First-principles data

Task: estimate the LAK result for ScOs3B4 (Cmcm) (r2SCAN structure, axes a < c < b).
Answer: ballistic conductance per unit area across the (111) plane 0.288 ×10¹⁵ S/m²

Q: What does DFT (PBEsol) give for anti-post-perovskite V$_3$PN (r2SCAN structure, axes a < c < b)?
A: The ballistic conductance per unit area across the (001) plane is 0.788 ×10¹⁵ S/m², the ballistic conductance per unit area across the (100) plane is 0.759 ×10¹⁵ S/m², the ballistic conductance per unit area across the (010) plane is 0.531 ×10¹⁵ S/m², the ballistic conductance per unit area across the (110) plane is 0.739 ×10¹⁵ S/m², the ballistic conductance per unit area across the (101) plane is 0.785 ×10¹⁵ S/m² and the ballistic conductance per unit area across the (011) plane is 0.716 ×10¹⁵ S/m².